First-principles data

pristine am-InGaZnO4 surface, surface Ga atom (bonded to 3 O, and to F of the adsorbate; 1.7 Å below the adsorbate-free surface's top heavy atom; one of 2 alike) beside reacted NF3 (split into NO (with O from the slab, on O), F (on In and Zn) and 2 × F (on Ga)), coverage 0.86 per nm² by HSE06 ΔSCF on r2SCAN+rVV10 geometries (remark: its lab check passed, but had no case like this; one small patch, and a learned potential made the glass; its calibration, in a metal, may not carry over; other products may be lower) -> Ga 2p3/2 core-level binding energy (CLBE, from the surface's pre-adsorption vacuum level, aligned to one measured peak) 1123.01 eV
GaN(0001), with H on three in four of the top Ga atoms by r2SCAN ΔSCF on r2SCAN+rVV10 geometries (remark: its lab check passed, but had no case like this; the slab has an unscreened polarization field; its calibration, in a metal, may not carry over) -> Ga 2p3/2 core-electron binding energy (CEBE) in the slab interior at ~4 Å depth, referred to vacuum and anchored to one measured line 1122.82 eV